Ag4Au5 (space group I4/mmm, #139) was studied in PET-MAD-S 1.6 (machine-learned potential), where its volume equals 17.6 Å^3/atom. Ga12AuPtSr2 (space group I4/mmm, #139) (+3% biaxial strain in the (100) plane) was studied in HISS, where its computed energy gap equals 0.00 eV.